[transition-state theory on rev-vdW-DF2//r2SCAN+rVV10] SiOCH, modeled as methylated amorphous SiO2 with 2.8 Si-CH3 and 1.4 OH per nm², reaction benzaldehyde → C7H6O(CH3)* (in which the surface's Si-C bond parts, with what it took from the surface in brackets), supercell area 1.45 nm², p_gas = 10 Pa (remark: this method missed its lab check on sticking probabilities; a lower, reacted state exists; one patch of a glass that a learned potential made; the slab may have a lower form; with estimated vibrations): log10 k_fwd (k_fwd in s⁻¹, adsorbed reactant) at 250 °C = -15.2